DFT results

crystal & case & method & remark & molecular E_ads, negative for exothermic adsorption [eV] \\
\hline
bare W(110) & trichloro(cyclopentadienyl)hafnium adsorbed on a full inhibitor layer of acetylacetone (enol) (bound by Hacac → C5H7O2* + ½ H2; 2.7 per nm²), 1.48 nm² cell & rev-vdW-DF2//r²SCAN+rVV10 & not checked against measurements & -0.48 \\
non-crystalline TiO2 with 4.1 surface OH groups per square nanometer & (2,4-dimethylpentadienyl)(ethylcyclopentadienyl)ruthenium adsorbed, surface cell area 1.46 nm² & optB88-vdW//r²SCAN+rVV10 & not checked against measurements; one patch of a glass that a learned potential made & -1.67 \\
clean Ru(0001) surface & (1-ethyl-1,4-cyclohexadiene)(ethylbenzene)ruthenium adsorbed on a full inhibitor layer of acetic acid (bound by AcOH → C2H3O2* + ½ H2; 7.6 per nm²), less one molecule per cell,, surface cell area 1.57 nm² & rev-vdW-DF2//r²SCAN+rVV10 & not checked against measurements & -0.52 \\
non-crystalline HfO2 with 6.7 surface OH groups per square nanometer & HfI4 adsorbed on a full inhibitor layer of butylphosphonic acid (bound by BuPO3H2 + OH* → PC4H10O3* + H2O; 3.3 per nm²), less one molecule per cell,, surface cell area 1.19 nm² & HSE06-D3(BJ)//r²SCAN+rVV10 & not checked against measurements; one patch of a glass that a learned potential made & -2.03 \\
methylated amorphous SiO2 (a model of SiOCH), with 2.8 Si-CH3 and 1.4 OH per nm² & RuO4 adsorbed on a full inhibitor layer of butylphosphonic acid (bound by BuPO3H2 + OH* → PC4H10O3* + H2O; 0.7 per nm²), 1.45 nm² cell & ωB97M-V//r²SCAN+rVV10 & not checked against measurements; one patch of a glass that a learned potential made; the slab may have a lower form & -0.40 \\
clean Cu(111) surface & chlorotrimethylsilane adsorbed, surface cell area 0.88 nm² & r²SCAN+rVV10 & - & -0.57 \\
β-Si3N4(0001) with 6.0 OH/nm² and 6.0 NH/nm² & acetic acid adsorbed, surface cell area 1.50 nm² & rev-vdW-DF2//r²SCAN+rVV10 & not checked against measurements; the slab has a lower form & -0.73 \\
amorphous WO3 with an OH density of 4.1 nm⁻², as a model of native W oxide & tricarbonyl(trimethylenemethane)ruthenium adsorbed on a full inhibitor layer of trimethoxy(propyl)silane (bound by Si(nPr)(OMe)3 + H* → SiC5H13O2* + CH4O; 2.0 per nm²), less one molecule per cell,, surface cell area 1.46 nm² & optB88-vdW//r²SCAN+rVV10 & not checked against measurements; one patch of a glass that a learned potential made & -1.06 \\
clean Mo(110) surface & bis(ethylbenzene)molybdenum adsorbed on a full inhibitor layer of 3-hexyne (bound by hexyne → C6H9* + ½ H2; 3.3 per nm²), less one molecule per cell,, surface cell area 1.54 nm² & optB88-vdW//r²SCAN+rVV10 & not checked against measurements; a structure isn't fully relaxed & -1.05 \\
non-crystalline Al2O3 with 7.2 surface OH groups per square nanometer & trimethylaluminium adsorbed on a full inhibitor layer of bis(dimethylamino)dimethylsilane (bound by SiMe2(NMe2)2 + H* → SiC4H12N* + C2H7N; 1.8 per nm²), less one molecule per cell,, surface cell area 1.11 nm² & r²SCAN+rVV10 & not checked against measurements; includes a rearrangement of the surface; one patch of a glass that a learned potential made; the slab has a lower form & -1.81 \\
TiN (100), bare & tricarbonyl(trimethylenemethane)ruthenium adsorbed on a full inhibitor layer of 1-hexyne (bound by BuCCH → C6H9* + ½ H2; 5.6 per nm²), less one molecule per cell,, surface cell area 1.78 nm² & r²SCAN+rVV10 & not checked against measurements & -0.55 \\
non-crystalline Ta2O5 with 4.7 surface OH groups per square nanometer & butanethiol adsorbed, surface cell area 1.27 nm² & r²SCAN+rVV10 & not checked against measurements; one patch of a glass that a learned potential made; the slab has a lower form & -1.26 \\